Task: estimate the HSE06 result for an oxygen–hafnium divacancy in monoclinic HfO2 in P21/c (in its lowest form at each charge) (remark: not checked against measurements).
Answer: relaxation volume in charge state -3 with the Fermi level at the valence band maximum 6.5 Å^3 and charge-state -3 relaxation volume, Fermi level pinned to the conduction band edge 6.3 Å^3